Calculated properties

Task: estimate the r²SCAN+rVV10 result for one Pb atom on free-standing monolayer h-BN with a four-atom hole (one N and its three neighbours) whose 6 rim atoms are replaced by O (where it lands) (remark: this method missed its lab check).
Answer: distance from the sheet's mid-plane 2.45 Å